DFT results

crystal	system	functional	remark	EB(Ga 2p) − ⟨EB(Ga 2p, defect-free film)⟩ [eV]
low-density a-InGaZnO₄ (ρ = 5.24 g/cm³)	Ga atom (neighbours O at 1.85, 1.88, 2.02 and 2.09 Å; H at 1.68 Å; nearest metal Zn at 3.13 Å; 1.68 Å from the defect) at an O vacancy holding one H (charge -1; as H on metal; the missing O was bonded to 1 In, 1 Ga and 1 Zn; nearest metals Zn at 1.5 Å, Ga at 1.9 Å, In at 2.2 Å, Zn at 2.7 Å and In at 3.1 Å)	HSE06 ΔSCF on r²SCAN geometries	not checked against measurements; a learned potential made the glass; metals trap two of the electrons, and in HSE06 such forms are almost never as stable as charge +1; without the cell's charged background, about 0.2 eV higher per unit of positive charge	-0.16